Computed values

a 5-atom Pt cluster on bare TiN(111), ending in Ti (unreacted with the surface) was studied in PBEsol (remark: the same calculation in r2SCAN+rVV10 missed its lab check; includes a change of the slab's own moment; a larger cell may hold a lower, longer shape; the slab's magnetism may be an artefact), where its energy of the heaped or upright form less the flat-lying form equals 2.89 eV.
Within HSE06 on r2SCAN geometries, an O atom (bonded to 1 In and 2 Ga; to 2 In and 2 Ga without the defect; 3.79 Å from the defect) at interstitial H (charge -1; as a hydroxyl; nearest metals Ga at 2.2 Å, In at 2.6 Å, In at 2.6 Å, Zn at 2.9 Å and In at 3.4 Å) in amorphous InGaZnO4 (cooled at 270 K/ps) (remark: such values missed their lab check; a learned potential made the glass; it may ionize in a larger cell; metals trap two of the electrons, and in HSE06 such forms are almost never as stable as charge +1) is found to have a nuclear quadrupole coupling constant C_Q of ¹⁷O of 4.90 MHz.
Within scalar-relativistic r2SCAN, an isolated pair of neutral C and Si atoms (lowest electronic state found, spin-unrestricted) is found to have a net number of unpaired electrons at 0.3 Å of 0.00, a net number of unpaired electrons at 0.35 Å of 0.00, a net number of unpaired electrons at 0.4 Å of 0.00, a net number of unpaired electrons at 0.45 Å of 0.00, a net number of unpaired electrons at 0.5 Å of 0.00 and a net number of unpaired electrons at 0.6 Å of 0.00.
Within transition-state theory on rev-vdW-DF2//r2SCAN+rVV10 (no better than guessing on published processes), the initial uptake of Mo(CO)6 after the inhibitor pyridine (100 Pa; a layer with a one-molecule gap in each cell wherever it stays) on bare Mo(110) versus amorphous SiO2 with 4.1 OH per nm² (precursor at 10 Pa) (remark: this method missed its lab check on sticking probabilities; first steps on ideal surfaces, not a film's selectivity; one patch of a glass that a learned potential made; the slab has a lower form; this approach missed its lab check on selectivity; uptake on Mo(110) is rough) is found to have a log10 uptake rate on Mo(110) minus log10 uptake rate on SiO2 at 150 °C of 7.1, a log10 uptake rate on Mo(110) minus log10 uptake rate on SiO2 at 250 °C of 5.5 and a log10 uptake rate on Mo(110) minus log10 uptake rate on SiO2 at 350 °C of 4.4.
Within harmonic transition-state theory on RPBE//rev-vdW-DF2, conversion of surface-bound cyclo[CCHCH(O)CHCHCH] to cyclo[CCCH(O)CHCHCH] by O adatoms, with OH* as co-product, on Ru(10-15) is found to have a log10 k_fwd (s⁻¹ per site, unit coverages) at 200 °C of -0.6, a log10 k_fwd (s⁻¹ per site, unit coverages) at 300 °C of 1.9, a log10 k_fwd (s⁻¹ per site, unit coverages) at 400 °C of 3.6 and a log10 of the site-normalized backward rate constant in s⁻¹ at unit coverages, 300 °C of 1.0.
Within ωB97M-V/C-PCM//B3LYP-D4, the cleavage of the Si–N bond of the silicon nitride cluster model Si(OH)3-NH2 by HF in aqueous solution (plus 3 explicit H2O, etchant conc. 1 M, proceeding associatively) (remark: this method missed its lab check; the change with temperature is unreliable; ωB97M-V's Si-N barriers are far below those from measured etch rates) is found to have a decadic logarithm of the Eyring–Polanyi rate per bond in s⁻¹ at 80 °C with etchant at 1 mol dm⁻³ of 9.7.
polar orthorhombic (Pca21) ZrO2 with Sr on 6.25% of the cation sites and Mo on 6.25% of the cation sites (zero stress, single Zr28Sr2Mo2O64 SQS, single domain, axis 1 ∥ long axis, axis 3 ∥ P (fluorite reference)) was studied in LDA (remark: not checked against measurements; functionals disagree widely), where its d33,f (clamped film, along c) equals -7.15 pm/V.
Within r2SCAN+rVV10, Ir adatom on a free-standing 1T-ZrS2 monolayer containing a single top-layer S vacancy (adsorption site on approach from below) is found to have a Q_B(Ir) of -0.48 e, a shortest iridium–sulfur distance of 2.30 Å and a shortest iridium–zirconium distance of 2.71 Å.
anatase TiO2 with 2 In for Ti and 2 Ta for Ti in 8 formula units (lowest arrangement found, stress-free, space group P-1) was studied in HSE06 on r2SCAN+rVV10 geometries (remark: not checked against measurements), where its calculated bandgap energy equals 3.82 eV.
Within RPBE, O segregant at the Al-terminated Cu(111)/α-Al2O3(0001) coincidence interface (1 solute per 0.72 nm², 13:4 surface unit cell match, twist angle 13.9°, Al2O3 strain -4.2% and -4.2%) (remark: not checked against measurements; an idealized interface, with no sites tried inside the Al2O3; the cell's two interfaces act on each other across the thin layer) is found to have a solute binding energy at the most stable site relative to an interstitial site in bulk Cu, negative if bound of -2.77 eV.
Within RPA@PBEsol//r2SCAN+rVV10, HBr adsorbed on monolayer MoS2 (freestanding) (molecular adsorption, coverage 0.72 nm⁻²) (remark: not checked against measurements) is found to have an energy of adsorption, negative when adsorption is favorable of -0.12 eV.
An As atom occupying a Zn lattice site (As_Zn) in OZn (charge +3, atom: Zn with 4 O at 1.92 to 2.24 Å, 3.4 Å from the defect) was studied in HSE06 ΔSCF on r2SCAN geometries (remark: such values missed their lab check, which had only other elements), where its Zn 2p binding energy shift with respect to the pristine bulk equals 1.58 eV.
gaseous AsHF⁺ (singlet, cation of: fluorohydridoarsenic) was studied in ωB97X-D3(BJ), where its vibrational zero-point energy equals 0.245 eV.
F interstitial in 2:3:1 (In:Ga:Zn) amorphous In-Ga-Zn oxide (fluoride site in the -1 state, F–cation distances 1.98 Å (Ga) and 2.19 Å (In), E_F at the CB edge, ref. ½F2) was studied in r²SCAN (remark: a learned potential made the glass; not checked against measurements; one site in one model), where its defect formation energy, q = -1 equals -3.41 eV.
perovskite SrTiO3 with 4 Sn for Ti in 8 formula units (one quasi-random cell, stress-free, space group Cc, pseudocubic axes a ≤ b ≤ c) was studied in PBEsol on r2SCAN+rVV10 geometries (remark: not checked against measurements), where its average Born effective charge of Sr along the a axis equals 2.49 e, its mean Born effective charge Z*_bb of Sr equals 2.58 e, its mean strontium Born dynamical charge along c equals 2.58 e, its average Born effective charge of Ti along the a axis equals 6.35 e, its mean Born effective charge Z*_bb of Ti equals 6.10 e and its mean titanium Born dynamical charge along c equals 6.10 e.
Within B2GP-PLYP-D3(BJ)//ωB97X-D3(BJ), gaseous SiMe(CF3) (name: methyl(trifluoromethyl)silicon) is found to have an AEA of 1.35 eV.